Simulation summary

Formula; Space group; Case; Method; Result; measured
Al3Cu4Ru; P3m1; -; WC; density of states within about 0.2 eV of the Fermi energy 0.461 states/eV per atom; -
Zr3Y; P-6m2; -; HISS+SOC; "density of states within about 0.2 eV of the Fermi energy 0.756 states/eV per atom; Fermi-surface average of v_F 3.259 10⁵ m/s"; -
LaSiGe; P6/mmm; -; vdW-DF-C09; density of states within about 0.2 eV of the Fermi energy 0.693 states/eV per atom; -
SnP3; Pmm2; -; vdW-DF3-opt2; density of states within about 0.2 eV of the Fermi energy 0.410 states/eV per atom; -
InAgSe2; R-3m; +1.5% uniaxial strain along [1-100]; r2SCAN+rVV10; "density of states within about 0.2 eV of the Fermi energy 0.117 states/eV per atom; strain energy per atom 0.211 meV atom⁻¹; uniaxial stress σ (positive in tension) 0.675 GPa"; -
FeRu3Al4; P4/mmm; -; DFT (PBEsol); "density of states within about 0.2 eV of the Fermi energy 0.828 states/eV per atom; spin polarization around the Fermi energy -20.23 %; G_Hill 111.2 GPa; aggregate Young's modulus Y (VRH) 281.7 GPa; C11 303.7 GPa; C12 132.6 GPa"; -
PtCa2N2; I4/mmm; -; r2SCAN-L; density of states within about 0.2 eV of the Fermi energy 0.803 states/eV per atom; -
Zn2AuSrGe; I4mm; -; HSE06 hybrid DFT; density of states within about 0.2 eV of the Fermi energy 0.264 states/eV per atom; -
AgCdCaBa; Amm2; -; vdW-DF2; "density of states within about 0.2 eV of the Fermi energy 0.797 states/eV per atom; Fermi-surface average of v_F 3.756 10⁵ m/s"; -
AgPdTi6; Pm-3; -; HSE06 hybrid DFT; density of states within about 0.2 eV of the Fermi energy 0.641 states/eV per atom; -
Pt5Zr; Cmmm; -; AM05; density of states within about 0.2 eV of the Fermi energy 0.748 states/eV per atom; -
Ag; Fm-3m; +1% uniaxial strain along [110]; DFT-LDA; "density of states within about 0.2 eV of the Fermi energy 0.256 states/eV per atom; Fermi-surface average of v_F 14.38 10⁵ m/s; direction-averaged Drude plasma frequency 9.380 eV; ρ × λ (directional average) 8.131 10⁻¹⁶ Ω m²; strain energy per atom 0.182 meV atom⁻¹; uniaxial stress σ (positive in tension) 0.832 GPa"; unstrained Ag (Fm-3m): plasma energy = 8.88 eV (Drude fit to reflectance)